Mo3Al in Pm-3n, off-stoichiometric, +0.2 at.% Mo by PBEsol + transition-state theory with r2SCAN vibrations (remark: the same calculation in r2SCAN missed its lab check on diffusion in compounds; a lower path may exist) -> activation energy for net-transport (not tracer) diffusion of Mo at 300 °C 5.14 eV, base-10 logarithm of the net-transport diffusion coefficient of molybdenum, as distinct from its tracer value, in cm²/s at 100 °C -69.3, base-10 logarithm of the net-transport diffusion coefficient of molybdenum, as distinct from its tracer value, in cm²/s at 300 °C -45.1, base-10 logarithm of the net-transport diffusion coefficient of molybdenum, as distinct from its tracer value, in cm²/s at 400 °C -38.4
Al5Mo in R-3c, off-stoichiometric, +0.2 at.% Mo by RPBE + transition-state theory with r2SCAN vibrations (remark: the same calculation in r2SCAN missed its lab check on diffusion in compounds; a lower path may exist) -> Arrhenius activation energy of the c-axis mass-transport diffusion coefficient of Mo (not the tracer coefficient) at 300 °C 2.42 eV, base-10 logarithm of the net-transport diffusion coefficient of molybdenum along [001], as distinct from its tracer value, in cm²/s at 100 °C -36.3, base-10 logarithm of the net-transport diffusion coefficient of molybdenum along [001], as distinct from its tracer value, in cm²/s at 300 °C -24.8, base-10 logarithm of the net-transport diffusion coefficient of molybdenum along [001], as distinct from its tracer value, in cm²/s at 400 °C -21.7
Al8Mo3 in C2/m, stoichiometric compound, cell setting with β = 101° by PBEsol + transition-state theory with r2SCAN vibrations (remark: the same calculation in r2SCAN missed its lab check on diffusion in compounds; a lower path may exist) -> activation energy for net-transport (not tracer) diffusion of Mo along the b axis at 300 °C 4.44 eV, base-10 logarithm of the net-transport diffusion coefficient of molybdenum along [010], as distinct from its tracer value, in cm²/s at 100 °C -60.8, base-10 logarithm of the net-transport diffusion coefficient of molybdenum along [010], as distinct from its tracer value, in cm²/s at 300 °C -39.9, base-10 logarithm of the net-transport diffusion coefficient of molybdenum along [010], as distinct from its tracer value, in cm²/s at 400 °C -34.1
Mo5Si3 in I4/mcm, 0.2 at.% excess Mo by RPBE + transition-state theory with r2SCAN vibrations (remark: the same calculation in r2SCAN missed its lab check on diffusion in compounds; a lower path may exist) -> Arrhenius activation energy of the basal-plane mass-transport diffusion coefficient of Mo (not the tracer coefficient) at 300 °C 4.70 eV, log10[D_Mo (cm² s⁻¹)] for net mass transport, not tracer diffusion, at 100 °C, ⊥ c -64.6, log10[D_Mo (cm² s⁻¹)] for net mass transport, not tracer diffusion, at 300 °C, ⊥ c -43.0, log10[D_Mo (cm² s⁻¹)] for net mass transport, not tracer diffusion, at 400 °C, ⊥ c -36.8